DFT results

At the r2SCAN's bands fitted to HSE06's (with spin-orbit coupling) level, Ge<sub>2</sub>SeS (Pmc2<sub>1</sub>) (temperature: 600, bands: hse06, carriers: holes, doping: 19) shows a band gap of the bands used, in HSE06 with spin-orbit coupling of 1.51 eV. According to r2SCAN's bands fitted to HSE06's (with spin-orbit coupling), LuCuZnAs<sub>2</sub> (P3m1) (temperature: 900, bands: hse06, carriers: holes, doping: 19) has a band gap of the bands used, in HSE06 with spin-orbit coupling of 0.46 eV. According to r2SCAN's bands fitted to HSE06's (with spin-orbit coupling), SbSiTe₃ (R3̄) (temperature: 600, bands: hse06, carriers: holes, doping: 19) has a band gap of the bands used, in HSE06 with spin-orbit coupling of 0.96 eV. At the r2SCAN's bands fitted to HSE06's (with spin-orbit coupling) level, AgCd2GaTe4 (I-42m) (temperature: 300, bands: hse06, carriers: electrons, doping: 19) shows a band gap of the bands used, in HSE06 with spin-orbit coupling of 1.18 eV. According to r2SCAN's bands fitted to HSE06's (with spin-orbit coupling), GaTe (P-3m1) (temperature: 600, bands: hse06, carriers: holes, doping: 19) has a band gap of the bands used, in HSE06 with spin-orbit coupling of 0.88 eV. At the r2SCAN's bands fitted to HSE06's (with spin-orbit coupling) level, Na<sub>2</sub>ZnSn<sub>4</sub>Ge (Cc) (temperature: 600, bands: hse06, carriers: holes, doping: 19) shows a band gap of the bands used, in HSE06 with spin-orbit coupling of 0.63 eV. According to r2SCAN's bands fitted to HSE06's (with spin-orbit coupling), Sn<sub>4</sub>Se<sub>3</sub>S (Pm) (temperature: 600, bands: hse06, carriers: holes, doping: 19) has a band gap of the bands used, in HSE06 with spin-orbit coupling of 0.95 eV. According to r2SCAN's bands fitted to HSE06's (with spin-orbit coupling), Cd2Te3O8 (C2/c) (temperature: 900, bands: hse06, carriers: electrons, doping: 19) has a band gap of the bands used, in HSE06 with spin-orbit coupling of 4.69 eV. At the r2SCAN's bands fitted to HSE06's (with spin-orbit coupling) level, Cu2BeSnTe4 (I-4) shows a band gap of the bands used, in HSE06 with spin-orbit coupling of 0.70 eV. At the r2SCAN's bands fitted to HSE06's (with spin-orbit coupling) level, Ba<sub>2</sub>SiAs<sub>4</sub> (I-42d) (temperature: 300, bands: hse06, carriers: electrons, doping: 19) shows a band gap of the bands used, in HSE06 with spin-orbit coupling of 1.22 eV. At the r2SCAN's bands fitted to HSE06's (with spin-orbit coupling) level, Sn2Ge3Te5 (R3m) (temperature: 600, bands: hse06, carriers: electrons, doping: 19) shows a band gap of the bands used, in HSE06 with spin-orbit coupling of 0.44 eV. At the r2SCAN's bands fitted to HSE06's (with spin-orbit coupling) level, Te<sub>5</sub>S (C2) (temperature: 600, bands: hse06, carriers: electrons, doping: 19) shows a band gap of the bands used, in HSE06 with spin-orbit coupling of 0.81 eV. At the r2SCAN's bands fitted to HSE06's (with spin-orbit coupling) level, Cu3TaSe2S2 (Cmm2) (temperature: 600, bands: hse06, carriers: holes, doping: 19) shows a band gap of the bands used, in HSE06 with spin-orbit coupling of 2.57 eV. At the r2SCAN's bands fitted to HSE06's (with spin-orbit coupling) level, HgAs<sub>2</sub> (Pna2<sub>1</sub>) (temperature: 600, bands: hse06, carriers: electrons, doping: 19) shows a band gap of the bands used, in HSE06 with spin-orbit coupling of 0.93 eV. At the r2SCAN's bands fitted to HSE06's (with spin-orbit coupling) level, AgBiTeSe (R3m) (temperature: 300, bands: hse06, carriers: holes, doping: 19) shows a band gap of the bands used, in HSE06 with spin-orbit coupling of 0.28 eV. At the r2SCAN's bands fitted to HSE06's (with spin-orbit coupling) level, cinnabar HgTe (P3<sub>1</sub>21) (temperature: 300, bands: hse06, carriers: holes, doping: 19) shows a band gap of the bands used, in HSE06 with spin-orbit coupling of 0.89 eV.